a vacuum-separated Hf₀.₅Zr₀.₅O₂ (101) slab containing 6 cation planes and constructed from the tetragonal structure (space group P42/nmc) (indexed with a 3.6 × 3.6 × 5.2 Å unit cell, Hf and Zr alternating plane by plane, unpassivated faces, 2 Nd at Hf sites plus 1 vacant O site per 45 Å² cell, dopants in the next-to-outermost cation layer) was studied in r2SCAN+rVV10 (remark: not checked against measurements; the doped film is only metastable), where its mean effective coordination number of Nd equals 7.7, its mean bond length of Nd equals 2.393 Å, its mean Bader charge of Nd equals 2.17 e, its shortest distance from Nd to Nd equals 3.59 Å, its shortest distance from Nd to O vacancy equals 4.00 Å and its mean change in the bond vectors far from the dopants equals 0.05 Å.